When NaMg2NpO6 [R3] is calculated with DFT (r2SCAN), the mean Bader charge on sodium atoms is 0.88 e, the mean Bader charge on magnesium atoms is 1.76 e, the mean Bader charge on neptunium atoms is 2.88 e and the mean Bader charge on oxygen atoms is -1.22 e.
We ran DFT (r2SCAN) on TiNbAu [P21/m] and found that its plasma frequency is 2.97 eV, its RMS Fermi velocity is 2.69 ×10⁵ m/s, its ρλ is 17.4 ×10⁻¹⁶ Ω m², its smallest intraband plasma frequency is 2.27 eV, its highest plasma frequency ωp in any direction is 3.75 eV and its ρ × λ (best axis) is 12.7 ×10⁻¹⁶ Ω m².
When Mn2NiCuN [P4/mmm] is calculated with DFT (r2SCAN), the n(Mn 3d) per atom summed over filled states is 5.5, the manganese 3d band centre (filled states only, Fermi level at zero) is -3.34 eV, the n(Ni 3d) per atom summed over filled states is 8.8, the nickel 3d band centre (filled states only, Fermi level at zero) is -2.15 eV, the n(Cu 3d) per atom summed over filled states is 9.8 and the copper 3d band centre (filled states only, Fermi level at zero) is -3.07 eV.
When ZnGaF6 [R-3] is calculated with DFT (r2SCAN), the cell volume per atom is 11.7 Å³ per atom.
When CoNiZn2 [I4/mmm] is calculated with DFT (r2SCAN), the resistivity × MFP, worst axis is 20.9 ×10⁻¹⁶ Ω m².
We ran r²SCAN+rVV10 on AgIn3As2S2 [P-4m2] and found that its Vzz(Ag) is -1.18 ×10²¹ V/m², its EFG asymmetry (Ag) is 0.00, its Vzz(As) is 1.81 ×10²¹ V/m², its EFG asymmetry (As) is 0.36, its absolute value of the nuclear quadrupole coupling constant of arsenic is 13.6 MHz and its max. NQR freq. (As) is 6.96 MHz.
When ThVO4Br [C2/m] is calculated with DFT (r2SCAN), the first-neighbor distance r(V–O) is 1.68 Å, the first-neighbor distance r(Th–O) is 2.31 Å and the first-neighbor distance r(Th–Br) is 3.03 Å.
We ran DFT (r2SCAN) on RaAc2F8 [C2/m] and found that its formation energy per atom is -4.39 eV atom⁻¹.
When CaTiAs [P4/nmm] is calculated with DFT (r2SCAN), the Vzz(Ca) is -1.29 ×10²¹ V/m², the EFG asymmetry (Ca) is 0.11, the absolute value of the nuclear quadrupole coupling constant of calcium is 1.28 MHz, the max. NQR freq. (Ca) is 0.273 MHz, the Vzz(Ti) is 2.36 ×10²¹ V/m² and the EFG asymmetry (Ti) is 0.28.
We ran DFT (r2SCAN) on Hf4Ag3Au [P4mm] and found that its calculated electronic band gap Eg with SOC included is 0.00 eV.
We ran DFT (r2SCAN) on Ca2Pd2AgIn5 [P4/mbm] and found that its formation energy per atom is -0.52 eV atom⁻¹.
We ran DFT (r2SCAN) on Nb4Rh5Zn [P4/mmm] and found that its n(Nb 4d) per atom summed over filled states is 4.1, its niobium 4d band centre (filled states only, Fermi level at zero) is -2.50 eV, its n(Rh 4d) per atom summed over filled states is 8.3, its rhodium 4d band centre (filled states only, Fermi level at zero) is -2.86 eV, its n(Zn 3d) per atom summed over filled states is 10 and its zinc 3d band centre (filled states only, Fermi level at zero) is -7.04 eV.
When CsCu4Se3 [P4/mmm] is calculated with DFT (r2SCAN), the mean Bader charge on cesium atoms is 0.78 e, the mean Bader charge on copper atoms is 0.42 e and the mean Bader charge on selenium atoms is -0.82 e.
We ran r²SCAN+rVV10 on Rb3FeS3 [P21/c] and found that its effective mass of electrons along the crystallographic b axis is 36 m0 and its me* at 5° from c is 38 m0.
We ran hybrid DFT (HSE06) on K7SrGd2B15O30 [R32] and found that its calculated Eg^dir is 6.10 eV.
We ran DFT (r2SCAN) on Y6NiIr [Pmc21] and found that its Y 4d partial density of states at the Fermi level per eV per Y atom is 1.02, its Ni 3d partial density of states at the Fermi level per eV per Ni atom is 0.36 and its Ir 5d partial density of states at the Fermi level per eV per Ir atom is 0.25.
When Li2TlBi3S6 [C2/m] is calculated with r²SCAN shifted to the HSE06 gap with spin–orbit coupling, the calculated offset of the absorption onset above the band gap is 0.24 eV, the direct-transition absorption onset at α = 10 × 10⁴ cm⁻¹ is 1.83 eV, the α_dir(589 nm) is 23 per μm and the η_max of an ideal 0.5 μm thick solar cell (direct transitions only) is 8.0 %.
When BaMn3(P2O7)2 [P21/c] is calculated with r²SCAN+U shifted to the HSE06 gap, the static refractive index n(0) is 1.67, the high-frequency dielectric constant ε∞ is 2.79, the index of refraction at 589 nm is 1.68, the Δn(λ → ∞) is 0.017, the 589 nm birefringence is 0.018 and the Abbe number Vd is 68.
We ran DFT (r2SCAN) on YAu4Sb [F-43m] and found that its mean Y Bader volume is 15.7 Å^3, its mean Au Bader volume is 20.6 Å^3 and its mean Sb Bader volume is 26.6 Å^3.
When Ti2RhPtCu2Al2 [P-4m2] is calculated with DFT (r2SCAN), the colour parameter L* is 75, the redness (a*) is 3, the b* coordinate in CIELAB colour space is 9 and the chroma C* is 10.
We ran DFT (r2SCAN) on α-KAlH4 and found that its C44 is 5.4 GPa, its C55 is 9.2 GPa and its C66 is 10.6 GPa.
We ran DFT (r2SCAN) on Ir6Ga3Sn2B2 [P-62m] and found that its ε2^inter(0.5 eV) is 35, its ε2^inter(0.75 eV) is 41, its ε2^inter(1 eV) is 37, its ε2^inter(1.25 eV) is 34, its ε2^inter(1.5 eV) is 19 and its ε2^inter(2 eV) is 16.
We ran hybrid DFT (HSE06) on TaCoRuSn [F-43m] and found that its calculated bandgap is 0.88 eV.
When MgCo2In5 [P42/m] is calculated with DFT (r2SCAN), the n(Co 3d) per atom summed over filled states is 8.0, the cobalt 3d band centre (filled states only, Fermi level at zero) is -1.66 eV, the n(In 5s) per atom summed over filled states is 1.2, the indium 5s band centre (filled states only, Fermi level at zero) is -5.70 eV, the n(In 5p) per atom summed over filled states is 2.2 and the indium 5p band centre (filled states only, Fermi level at zero) is -3.44 eV.
When MgCrF5 [C2/c] is calculated with r²SCAN+U, the rate of change of the band gap with pressure is 21.2 meV/GPa, the calculated slope of Eg versus the natural logarithm of volume is -1.90 eV, the calculated rate of change of the minimum vertical gap with the natural logarithm of volume is -1.90 eV, the volume dependence of the magnetic moment, ∂ln m/∂ln V is 0.04 and the bulk modulus under hydrostatic loading is 89.4 GPa.
When Eu2(CO3)3 [C2] is calculated with DFT (r2SCAN), the energy above the ground-state hull is 0.0 meV per atom, the cohesive energy (E_coh) is 5.95 eV atom⁻¹ and the density ρ is 4.02 g/cm³.
We ran DFT (r2SCAN) on Sc4MgRhGa2 [R-3m] and found that its real part ε1 of the complex permittivity for 633 nm light is 0.79 and its absorptive part ε2 of the complex permittivity for 633 nm light is 21.
When InF2 [C2/c] is calculated with DFT (r2SCAN), the bulk modulus B is 28 GPa.
When ThRu2Ge2 [I4/mmm] is calculated with DFT (r2SCAN), the bulk modulus B is 163 GPa.
We ran r²SCAN+rVV10 on Sr2PdBi2 [C2/m] and found that its C_abs/V of a small sphere in water (400–700 nm) is 16 μm²/μm³ and its C_abs/V of a small sphere in water (700–1350 nm) is 9.3 μm²/μm³.
We ran DFT (r2SCAN) on Ag4Au3Sn2 [C2/m] and found that its resistivity × MFP, worst axis is 16.2 ×10⁻¹⁶ Ω m².
We ran r²SCAN+U on Li3V2(PO4)3 [P21/c] and found that its total magnetic moment per atom is 0.20 Bohr magnetons per atom.